First-principles data

BaSrCa2Te4 [P63/mmc, No. 194]
functional: r2SCAN+rVV10
volume: 35.8 Å³ per atom

MgTi2NH [R3m, No. 160]
functional: DFT (r2SCAN)
volume: 11.6 Å³ per atom

CaPtAs [P63/mmc, No. 194]
functional: DFT (r2SCAN)
volume: 21.4 Å³ per atom

Sn(TeO3)2 [P21, No. 4]
functional: DFT (r2SCAN)
volume: 15.7 Å³ per atom